DFT results

compound; space group; case; experimental value; functional; remark; result
Mn4GaAlC2; P-6m2; (10-12) surface; -; r²SCAN; -; surface energy γ 1.75 J m-2
CaGdLuO4; #74; -; -; r²SCAN; -; "highest magnetic moment on any atom 6.85 Bohr magnetons; saturation magnetization 0.00 T; energetic preference for ferromagnetism over the lowest-lying alternative ordering -2 meV per magnetic atom"
Ta2VIr2PtAl2Sb; #119; -; -; r²SCAN; -; net spin moment 0.00 Bohr magnetons per atom
Ti3O3N2; #63; -; -; HSE; -; enthalpy of formation -2.46 eV atom⁻¹
TcB6O12; #2; start: HSE06; -; spin-polarised G0W0@HSE06 (with r2SCAN+U's spin-orbit coupling added); -; "G0W0(HSE06) quasiparticle gap including SOC 2.36 eV; conduction band edge spin splitting (HSE06+G0W0 with SOC) 0.36 eV; onset of unoccupied d states measured from EC (G0W0+SOC, HSE06 starting point) 0.00 eV"
(110)-oriented TlIn2F7 surface; #65; -; -; r2SCAN+rVV10; -; VBM depth below vacuum 7.84 eV
Sr2AlCrO5; #46; -; -; r²SCAN; -; calculated Eg 1.90 eV
type-II clathrate elemental silicon; -; -; Si (diamond, Fd-3m): bulk modulus 98.8 GPa; r²SCAN; -; bulk modulus K 83 GPa
NiFe2O4 (diiron nickel tetraoxide); #122; -; NiFe2O4 (inverse spinel, Fd-3m): saturation moment per atom 0.329 μB (0 K); r²SCAN; the magnetic order is undecided; net spin moment 0.29 Bohr magnetons per atom
RhCu9Al8; #166; -; -; r²SCAN; -; "density 6.03 g/cm3; E_hull (compound itself excluded from the hull) 46 meV per atom; cohesive energy per atom 4.15 eV atom⁻¹; DOS at the Fermi level 0.27 per eV per atom"
MgTa4C5; #87; -; -; r²SCAN; -; "density 12.12 g/cm3; E_hull (compound itself excluded from the hull) 10 meV per atom; cohesive energy per atom 7.70 eV atom⁻¹; DOS at the Fermi level 0.21 per eV per atom"
Nb4Mo10P7S14; #150; -; -; r2SCAN+rVV10; -; enthalpy of formation -0.94 eV atom⁻¹
(10-11)-oriented La2BeGeO6 surface; #148; -; -; r²SCAN; -; surface energy γ 1.06 J m-2
RbIn4As3S2; P-4m2; -; -; r2SCAN+rVV10; -; "shear modulus G 19 GPa; modulus of elasticity 51 GPa"
Mg5O4(OH)F; #164; -; -; r2SCAN+rVV10; -; enthalpy of formation -2.89 eV atom⁻¹
SrSn2Se5; Cmcm; -; -; r2SCAN+rVV10; -; calculated Eg 0.33 eV
Y2BiInO7; #20; -; -; r²SCAN; -; enthalpy of formation -2.42 eV atom⁻¹
KCu5Si3; #63; -; -; GGA-PBEsol; -; "density 5.31 g/cm3; E_hull (compound itself excluded from the hull) 72 meV per atom; DOS at the Fermi level 0.32 per eV per atom"
MnCoAl2; #166; V_{Mn}^× center; -; r²SCAN; -; change in net magnetic moment per vacancy 0.40 Bohr magnetons
(10-10)-oriented V4AlC3 MAX phase surface; -; -; -; r²SCAN; -; surface energy γ 2.14 J m-2
Co2NiSn6; #71; -; -; r²SCAN; -; cell volume per atom 19.5 Å³/atom
HfSn4O10; Pmma; -; -; r²SCAN; -; enthalpy of formation -2.25 eV atom⁻¹
Lu5Ge3; Pnma; -; -; r²SCAN; -; "shear modulus G 50 GPa; modulus of elasticity 125 GPa"
(0001)-oriented ilmenite-type sodium metabismuthate surface; -; -; -; r²SCAN; -; VBM depth below vacuum 6.05 eV